Calculated properties

1. monoclinic selenium (Se) in C2/m, No. 12: rVV10 mean first-shell distance ⟨R⟩ for the Se site 2.317 angstrom
2. tetragonal CsRbCaCl4 in I4mm, No. 107: DFT-PBEsol effective mass of electrons 0.43 m0
3. rhombohedral CaBiO3 in R3, No. 146, under 5 GPa: DFT-PBEsol atomic volume 14.0 Å^3/atom
4. tetragonal Co3AsTe4 in I-42m, No. 121: rev-vdW-DF2+SOC calculated bandgap energy 0.00 eV